DFT results

Q: What does HSE give for a neutral Ba vacancy in Ba2PtInO6 in Fm-3m (30-atom cell, from the pure elements) (remark: doubtful: it includes the strain energy of another functional's geometry)?
A: The formation energy is 9.74 eV.

Q: What does r²SCAN give for a neutral carbon vacancy (next to 4 Si) in C3Si2W in P3m1 (relative to the pure elements, supercell of 24 atoms)?
A: The formation energy is 2.32 eV.

Q: What does GGA-PBEsol give for a neutral niobium vacancy (site 1 of 2) in ordered HfTa0.5Nb1.5C3 in P-3m1 (relative to the pure elements, supercell of 36 atoms)?
A: The formation energy is 6.36 eV.

Task: estimate the r²SCAN result for a neutral Al interstitial in In5AlAs6 in P-1 (36-atom cell, from the pure elements).
Answer: formation energy -0.54 eV

Q: What does GGA-PBEsol give for a neutral Ta-on-Nb antisite in Ta4Nb2C3 in P31m (27-atom cell, from the pure elements)?
A: The formation energy is -0.16 eV.

Task: estimate the PET-MAD-S 1.6 (machine-learned potential) result for a neutral gold vacancy in AuGeHf4N2 in P-6m2 (relative to the pure elements, supercell of 32 atoms).
Answer: formation energy 1.96 eV

Q: What does r²SCAN give for a neutral tellurium-on-silver antisite defect in AgTe2Tl3 in P21/c (relative to the pure elements, supercell of 24 atoms)?
A: The formation energy is 0.97 eV.

Q: What does GGA-PBEsol give for a neutral interstitial hydrogen atom in Cr2GeMnS6 in R3 (relative to the pure elements, supercell of 30 atoms)?
A: The formation energy is 0.66 eV.

Q: What does HSE give for a neutral interstitial carbon atom in In8Mg2Ni in P4/mmm (relative to the pure elements, supercell of 33 atoms) (remark: doubtful: it includes the strain energy of another functional's geometry)?
A: The formation energy is 2.95 eV.

Task: estimate the MACE-MPA-0 (machine-learned potential) result for a neutral Au vacancy in BaAuAgGe2 in I-4m2 (25-atom cell, from the pure elements).
Answer: formation energy 1.02 eV

Q: What does SevenNet-l3i5 (machine-learned potential) give for a neutral F vacancy in GdSF in P4/nmm (24-atom cell, from the pure elements)?
A: The formation energy is 5.34 eV.

Task: estimate the rev-vdW-DF2 result for a neutral selenium vacancy (site 2 of 3) in Pt2Se3 in C2/m (30-atom supercell, Se-rich conditions).
Answer: formation energy 2.06 eV

Task: estimate the HSE result for a neutral Ca vacancy in CaCu2Zn3 in P6/mmm (36-atom cell, from the pure elements) (remark: doubtful: it includes the strain energy of another functional's geometry).
Answer: formation energy 2.58 eV

Q: What does GGA-PBEsol give for a neutral germanium vacancy in GeLaMn in P4/nmm (relative to the pure elements, supercell of 24 atoms)?
A: The formation energy is 3.37 eV.

Task: estimate the r²SCAN result for a neutral titanium vacancy (site 1 of 2) in ScTi3 in Pmmn (32-atom supercell, Ti-rich conditions).
Answer: formation energy 2.40 eV

Task: estimate the HSE result for a neutral selenium vacancy in Rb3S2Se2Ta in Fmm2 (relative to the pure elements, supercell of 32 atoms) (remark: doubtful: it includes the strain energy of another functional's geometry).
Answer: formation energy 4.07 eV

Q: What does r2SCAN+D3(BJ) give for a neutral gallium vacancy in BGa2LaRu2 in P4/mmm (relative to the pure elements, supercell of 24 atoms)?
A: The formation energy is 2.88 eV.

Task: estimate the PET-MAD-S 1.6 (machine-learned potential) result for a neutral tin vacancy (4-fold site) in BiRh4Sn3Sr2 in P-4m2 (relative to the pure elements, supercell of 30 atoms).
Answer: formation energy 1.83 eV

Q: What does BLYP give for a neutral In vacancy (site 6 of 8) in In8P4As3Sb in Cm (32-atom cell, from the pure elements) (remark: doubtful: it includes the strain energy of another functional's geometry)?
A: The formation energy is 2.44 eV.

Task: estimate the HSE result for a neutral nickel-on-scandium antisite defect in GaNi2Sc in Fm-3m (relative to the pure elements, supercell of 32 atoms) (remark: doubtful: it includes the strain energy of another functional's geometry).
Answer: formation energy 1.81 eV

Task: estimate the HSE result for a neutral As vacancy (site 1 of 3) in In5AlAs3Sb3 in Pm (24-atom cell, from the pure elements) (remark: doubtful: it includes the strain energy of another functional's geometry).
Answer: formation energy 2.56 eV

Q: What does optB88-vdW give for a neutral native tantalum interstitial in N8TaY3Zr3 in R-3m (relative to the pure elements, supercell of 60 atoms) (remark: doubtful: it includes the strain energy of another functional's geometry)?
A: The formation energy is -0.49 eV.

Q: What does MS1 give for a neutral copper vacancy (next to 12 Cu) in Cu7Si in Fm-3m (32-atom supercell, Si-rich conditions) (remark: doubtful: it includes the strain energy of another functional's geometry)?
A: The formation energy is 0.80 eV.

Task: estimate the LDA result for a neutral native indium interstitial in Br6CsIn2Y in R3 (relative to the pure elements, supercell of 30 atoms) (remark: doubtful: it includes the strain energy of another functional's geometry).
Answer: formation energy 1.87 eV

Task: estimate the PET-OMAD-S (machine-learned potential) result for a neutral Hf vacancy in HfTaAl4 in F-43m (48-atom cell, from the pure elements).
Answer: formation energy 3.17 eV

Task: estimate the r2SCAN+D3(BJ) result for a neutral sulfur vacancy (next to 2 Ti and 1 W) in MoS8TiW2 in Pmm2 (relative to the pure elements, supercell of 24 atoms).
Answer: formation energy 2.31 eV

Q: What does PET-OMat-S (machine-learned potential) give for a neutral iodine vacancy (site 2 of 2) in a sheet of zirconium(II) iodide (36-atom supercell, I-rich conditions)?
A: The formation energy is 2.79 eV.

Q: What does HSE give for a neutral Mg vacancy (site 1 of 3) in Mg5Y3 in Cmmm (32-atom cell, Y-rich) (remark: doubtful: it includes the strain energy of another functional's geometry)?
A: The formation energy is 1.35 eV.

Q: What does PET-OMat-S (machine-learned potential) give for a neutral P vacancy (site 1 of 2) in In3P2As in P63mc (36-atom cell, from the pure elements)?
A: The formation energy is 2.16 eV.

Q: What does SevenNet-l3i5 (machine-learned potential) give for a neutral aluminum-on-arsenic antisite defect in B3 aluminium arsenide (32-atom supercell, Al-rich conditions)?
A: The formation energy is 1.84 eV.

Task: estimate the r2SCAN+D3(BJ) result for a neutral niobium vacancy (site 1 of 2) in Nb2PtS8Ti in P3m1 (relative to the pure elements, supercell of 36 atoms).
Answer: formation energy 5.58 eV

Task: estimate the r2SCAN+rVV10 result for a neutral nickel vacancy in NiPb3Y5 in P63/mcm (relative to the pure elements, supercell of 36 atoms).
Answer: formation energy 0.09 eV